First-principles data

1. Zr4O6(OH)4·H2O (space group C2/c): r2SCAN ΔE_f -2.5 eV per atom